{"formula": "RbCuTaN2", "sg": "P-4m2, tetragonal", "xc": "SCAN", "computed energy band gap [eV]": 0.0}
{"formula": "SrZrNi2Ga2", "sg": "Imm2, orthorhombic", "case": "at 0.5 gigapascals", "xc": "AM05", "computed energy band gap [eV]": 0.0}
{"formula": "RbNaH2O2", "sg": "Pm, monoclinic", "case": "+3% (001) biaxial strain", "xc": "PBE0", "computed energy band gap [eV]": 4.8}
{"formula": "alpha-quartz SiO2", "sg": "P3121", "case": "+1% biaxial strain in the (11-20) plane", "xc": "PBE+D3", "computed energy band gap [eV]": 5.6, "experiment": "unstrained SiO2 (hexagonal, P3121): band gap = 8.9 eV (direct)"}
{"formula": "VAsBr", "sg": "Cmmm, orthorhombic", "case": "at 4 gigapascals", "xc": "HSE03", "computed energy band gap [eV]": 0.0}
{"formula": "Zn2HfZrO6", "sg": "Fm-3m, cubic", "xc": "HSE06", "computed energy band gap [eV]": 0.0}
{"formula": "In3Al2GaSe4Te2", "case": "two-dimensional crystal, ε = +3% along the shortest lattice translation, zero transverse strain", "xc": "PBEsol", "computed energy band gap [eV]": 1.4}
{"formula": "Ba2ScNbO6", "sg": "P4/mmm, tetragonal", "case": "uniaxially strained by +1% along [110]", "xc": "GLLB-SC", "computed energy band gap [eV]": 2.2}
{"formula": "GeTiO3", "sg": "Pm-3m", "xc": "HSE06", "computed energy band gap [eV]": 3.2}
{"formula": "HgZnSeTe", "sg": "R3m", "case": "+2% uniaxial strain along [11-20]", "xc": "r²SCAN", "remark": "doubtful: so small a gap may close between the k-points", "computed energy band gap [eV]": 0.1}
{"formula": "Na3AsS4", "sg": "P-42_1c, tetragonal", "case": "+2.4% (100) biaxial strain", "xc": "PBE+D4", "computed energy band gap [eV]": 1.6}
{"formula": "CoRu3Ni2Si3", "sg": "I-4m2, tetragonal", "xc": "AM05", "computed energy band gap [eV]": 0.0}